Computed values

SevenNet-0 (machine-learned potential) gives the V(In) (q = 0) defect (site 3 of 3) in In3Al4P6As (space group Cm, monoclinic) (42-atom host supercell, chemical potentials taken from the elemental phases) a defect formation enthalpy ΔH_f of 2.3 eV.
BEEF-vdW predicts that a film with its surfaces parallel to the (11-20) planes of SrAl (~9 Å thick, outermost Al replaced by In) has a mean density of states in a window of roughly ±0.2 eV centred on E_F of 1.093 states/eV per atom.
OFR2 predicts that Rh5In7 (space group I4mm, tetragonal) has a mean density of states in a window of roughly ±0.4 eV centred on E_F of 0.597 states/eV per atom.
DFT-HSE06 predicts that NiTeO4 (space group Imma, orthorhombic) (remark: not the ground state) has a total magnetic moment per atom of 0.3 Bohr magnetons per atom.
PET-OMat-S (machine-learned potential) gives the H(i) (q = 0) defect in Ba5InAl5 (space group P-6m2, hexagonal) (33-atom host supercell, chemical potentials taken from the elemental phases) a defect formation enthalpy ΔH_f of -0.4 eV.
DFT-PBEsol predicts that Ta3VW4 (space group P4/mmm) has a lowest zone-center optical phonon frequency (negative if imaginary) of 49.31 1/cm.
DFT-HSE06 predicts that the P(Ge) defect in Zr3GeO8 (space group I-42m, tetragonal) (1 out of 4) (remark: doubtful: it includes the strain energy of another functional's geometry) has a ΔE_sub of 0.7 eV.
DFT-PBEsol predicts that CoGe2(101) surface (space group I4/mcm, tetragonal) (9.4-Å-thick slab) has a surface energy per unit area of 1.2 J m⁻².
DFT-r2SCAN gives AuCuNi3Sn2(010) surface (space group Cm, monoclinic) (7.8-Å-thick slab) an electron work function of 4.6 eV.
MACE-MPA-0 (machine-learned potential) gives the Hg(Al) defect (next to 9 Al and 3 Mo) in MoAl5 (space group R-3c, rhombohedral) (1 out of 40) a ΔE_sub of 1.2 eV.
DFT-r2SCAN predicts that the C(i) (q = 0) defect in Nb12InSb3 (space group Pmmm, orthorhombic) (32-atom host supercell) (remark: doubtful: the average over energy may be far from the value at the Fermi level itself, and can even change the other way) has a mean density of states in a window of roughly ±0.4 eV centred on E_F of 0.657 states/eV per atom.
DFT (LDA) gives HfPdNiAl (space group P-3m1, trigonal) a mean density of states in a window of roughly ±0.4 eV centred on E_F of 0.537 states/eV per atom.
r²SCAN+rVV10 gives a two-dimensional crystal of Mo2S2SeTe (space group C2/m, monoclinic) (3-layer-thick film) (remark: doubtful) a conduction band minimum below the vacuum level of 3.9 eV.
DFT-HSE06 gives a (110) film of MnCo2Al (about 10 Å thick, with Zn for the outermost Al) a calculated bandgap of 0.0 eV.
PBEsol+DMFT gives a (100) film of Mn2Hg5 (about 10 Å thick, with Au for the outermost Hg) a largest screened d-shell local moment in the paramagnetic phase of 3.813 μB and a largest unscreened (instantaneous) d-shell local moment of 3.881 μB.
r²SCAN+D3(BJ) predicts that Ga3BiSb2Se6Te3 (space group P31m, trigonal) has an average volume per atom of 26 A^3/atom.
r²SCAN+SOC predicts that Zr2BiAs (space group P6_3/mmc, hexagonal) has a mean density of states in a window of roughly ±0.4 eV centred on E_F of 0.333 states/eV per atom.
r²SCAN+rVV10 predicts that HfZr2Ni4Bi4 (space group Fmm2, orthorhombic) has a calculated largest spacing between adjacent energy levels near the Fermi level of 0.516 eV and a calculated HOMO-LUMO gap of 0.516 eV.
DFT-PBEsol gives Tl2ZnF4(100) surface (space group I4/mmm, tetragonal) (4.1-Å-thick slab) a surface energy per unit area of 0.2 J m⁻².
DFT-r2SCAN gives P substituting for C in Zr3CN2 (space group P-6m2) (1 in 6) a mean density of states in a window of roughly ±0.4 eV centred on E_F of 0.265 states/eV per atom.
DFT (LDA) gives the Pd(Ni) defect in NiZnAs (space group F-43m, cubic) (1 out of 8) (remark: doubtful: it includes the strain energy of another functional's geometry) a ΔE_sub of 0.0 eV.
WC gives N substituting for O (site 3 of 3) in K2LiBO3 (space group P1) (1 in 18) (remark: doubtful: it includes the strain energy of another functional's geometry) a ΔE_sub of 4.8 eV.
DFT-r2SCAN gives the V(Ag) (q = 0) defect (next to 9 Ag and 3 Cu) in Ag2Cu3Al2 (space group R3m, rhombohedral) (28-atom host supercell, chemical potentials taken from the elemental phases) a defect formation enthalpy ΔH_f of 0.7 eV.
HISS predicts that the (100) surface of PdAu2Zn6 (space group C2/m) (8.3 Å film) (remark: doubtful: it includes the strain energy of another functional's geometry) has a surface energy per unit area of 1.3 J m⁻².